fluorine interstitial (F_i) in a-In-Ga-Zn-O with In:Ga:Zn = 3:1:1, charge -1, as a fluoride ion, with F bonded to In at 2.17 Å, Ga at 2.18 Å, In at 2.21 Å
functional: r2SCAN
remark: a learned potential made the glass
highest local vibrational mode frequency of the defect (harmonic, frozen host): 456 cm^-1
Bader charge q_Bader of that F: -0.81 e

interstitial O in amorphous In-Ga-Zn oxide (In:Ga:Zn = 3:2:1), charge -2, as an oxide ion, with O bonded to Ga at 1.91 Å, In at 2.11 Å, In at 2.18 Å
functional: r2SCAN
remark: a learned potential made the glass
highest local vibrational mode frequency of the defect (harmonic, frozen host): 541 cm^-1
Bader charge q_Bader of that O: -1.32 e

F on O's site in amorphous In-Ga-Zn oxide (In:Ga:Zn = 1:1:4), charge +1, as a fluoride ion, with F bonded to Zn at 1.98 Å, In at 2.19 Å
functional: r2SCAN
remark: a learned potential made the glass
highest local vibrational mode frequency of the defect (harmonic, frozen host): 394 cm^-1
Bader charge q_Bader of that F: -0.80 e

F_O defect in a-In-Ga-Zn-O with a cation ratio of In:Ga:Zn = 3:1:2, charge -1, as a fluoride ion, with two electrons trapped near it, with F bonded to Zn at 2.03 Å, Ga at 2.13 Å, In at 2.21 Å
functional: r2SCAN
remark: a learned potential made the glass; in a larger cell the conduction band may take its electrons; the ion has left its site, so it's more like an interstitial near a neutral vacancy
highest local vibrational mode frequency of the defect (harmonic, frozen host): 393 cm^-1
Bader charge q_Bader of that F: -0.80 e